With r²SCAN, we obtain for the (11-20) surface of Mg7In2 (P-31m) (5.5 Å film) (remark: doubtful: the cells may differ in a second way, such as a distortion that only some of them made, so their differences needn't come from the stated change) a surface energy of 0.63 J/m2.
Calculations on the (100) surface of Ca3Al2Si2 (Immm) (10.2 Å film) with GGA-PBEsol yield a surface energy of 1.23 J/m2.
Calculations on the (010) surface of AgCuO2 (P21/c) (6.5 Å film) with r²SCAN+D4+SOC (remark: doubtful: it includes the strain energy of another functional's geometry) yield a surface energy of 1.58 J/m2.
With r²SCAN, we obtain for the (10-10) facet of lanthanum indium oxide (No. 194) (thickness t = 13.2 Å) a surface energy of 0.80 J/m2.
Calculations on the (100) facet of SrMgAg (No. 129) (thickness t = 9.1 Å) with PET-OMat-S (machine-learned potential) yield a surface energy of 0.54 J/m2.
With HSE, we obtain for the (001) facet of α-neptunium (thickness t = 5.9 Å) (remark: doubtful: it includes the strain energy of another functional's geometry) a surface energy of 2.11 J/m2.
With r²SCAN, we obtain for the (001) surface of HfW2TiO8 (Immm) (3.4 Å film) a surface energy of 1.46 J/m2.
Calculations on the (010) facet of BeZn2S3 (No. 44) (thickness t = 5.5 Å) with r²SCAN yield a surface energy of 0.65 J/m2.
With SevenNet-l3i5 (machine-learned potential), we obtain for the (101) facet of Pt3Ag2 (No. 139) (thickness t = 8.3 Å) a surface energy of 1.39 J/m2.
Calculations on the (110) facet of Hf2NiAg3 (No. 99) (thickness t = 4.8 Å) with HSE (remark: doubtful: it includes the strain energy of another functional's geometry) yield a surface energy of 1.42 J/m2.
With HSE, we obtain for the (110) facet of V3W5 (No. 123) (thickness t = 10.9 Å) (remark: doubtful: it includes the strain energy of another functional's geometry) a surface energy of 3.47 J/m2.
With PET-OMAD-S (machine-learned potential), we obtain for the (110) facet of YAu8Al2 (No. 12) (thickness t = 12.1 Å) a surface energy of 1.21 J/m2.
With r²SCAN+SOC, we obtain for the (100) facet of VRh2Pt (No. 40) (thickness t = 6.5 Å) (remark: doubtful: it includes the strain energy of another functional's geometry) a surface energy of 2.31 J/m2.
With N12, we obtain for the (10-10) facet of In6N3PAs2 (No. 157) (thickness t = 17.3 Å) (remark: doubtful: it includes the strain energy of another functional's geometry) a surface energy of 0.02 J/m2.
With r²SCAN, we obtain for the (100) facet of ordered SrS0.8Se0.2 (No. 12) (thickness t = 18.4 Å) a surface energy of 1.22 J/m2.
With SevenNet-l3i5 (machine-learned potential), we obtain for the (100) surface of NiAu2In (I4/mmm) (8.1 Å film) a surface energy of 0.91 J/m2.
Calculations on the (010) facet of CsVSSe2 (No. 2) (thickness t = 13.1 Å) with r²SCAN yield a surface energy of 0.29 J/m2.
With HSE, we obtain for the (010) facet of Ca2GaAl2 (No. 12) (thickness t = 4.5 Å) (remark: doubtful: it includes the strain energy of another functional's geometry) a surface energy of 0.88 J/m2.
Calculations on the (110) facet of AgCu2Al (No. 99) (thickness t = 10.9 Å) with GGA-PBEsol yield a surface energy of 1.28 J/m2.
With HSE, we obtain for the (010) surface of In2AlNP2 (Imm2) (9.8 Å film) a surface energy of 0.84 J/m2.
With optB88-vdW, we obtain for the (100) facet of TaNb2C3 (No. 129) (thickness t = 6.3 Å) (remark: doubtful: it includes the strain energy of another functional's geometry) a surface energy of 3.43 J/m2.
With r²SCAN+SOC, we obtain for the (100) facet of CaMgIn (No. 129) (thickness t = 4.4 Å) a surface energy of 0.76 J/m2.
Calculations on the (11-20) facet of ordered Sr0.5Ca0.5ZnSi (No. 164) (thickness t = 6.3 Å) with HISS (remark: doubtful: it includes the strain energy of another functional's geometry) yield a surface energy of 1.20 J/m2.
Calculations on the (100) facet of ordered Mg0.25Cd0.25Zn0.5O (No. 119) (thickness t = 4.4 Å) with GGA-PBEsol yield a surface energy of 0.65 J/m2.